DFT results

compound, system, functional, remark, work function change upon coating [eV]
bare Cu(100), "ordered monolayer of the alkyne C6H10 (R-C≡CH → RCC* + ½ H2, R = butyl), 4.51 molecules per nm², 2 per cell", r2SCAN+rVV10 on rev-vdW-DF2 geometries, this kind of calculation missed its lab check; such changes were mostly too negative, -1.76